First-principles data

DFT (r2SCAN) gives PdAsS (P2$_{1}$3) a D$_{calc}$ of 6.59 g/cm^3, a formation energy with respect to competing phases of -50 meV/atom, a cohesive energy of 3.72 eV per atom and an electronic DOS g(E$_{F}$) of 0.48 per eV per atom.
DFT (PBEsol) gives CaHPO$_{4}$ (Cc) a D$_{calc}$ of 2.99 g/cm^3. Experimentally, CaHPO4 (monetite, P-1) has a density of 2.929 g/cm³ (298 K).
DFT (r2SCAN) predicts that VCsB$_{2}$O$_{6}$ (Pmn2$_{1}$) has a D$_{calc}$ of 3.46 g/cm^3, a formation energy with respect to competing phases of 34 meV/atom and a cohesive energy of 6.02 eV per atom.
DFT (r2SCAN) gives YTl$_{2}$NaF$_{6}$ (Fm-3m) a D$_{calc}$ of 6.17 g/cm^3, a formation energy with respect to competing phases of 41 meV/atom and a cohesive energy of 4.58 eV per atom.